DFT results

Task: estimate the RPBE at r²SCAN's lattice result for Sn on Si's site next to interstitial Si in diamond cubic Si (Fd-3m) (charge +2, C2v symmetry).
Answer: interatomic distance d_Si–Si from the defect Si, averaged over 4 adjacent Si atoms (single-k-point calculation, 64-site supercell) 2.479 Å